compound	case	functional	Wiberg bond order from Ga to the ligand's alcohol O	min. WBI, Ga–O(ligand carboxyl)	maximum bond order (Wiberg) between Ga and a coordinated carboxyl O	lowest Ga–O(H2O) WBI	largest Ga–O(water) Wiberg bond index
[Ga(C6H5O7)(H2O)3] in aqueous solution	octahedral, singlet, ligand bound by 1 alcohol O and 2 carboxyl O, protonated at carboxyl O; ligand, in any protonation state: citrate	ωB97M-V/SMD//B3LYP-D4 with no outer waters	0.50	0.43	0.46	0.35	0.37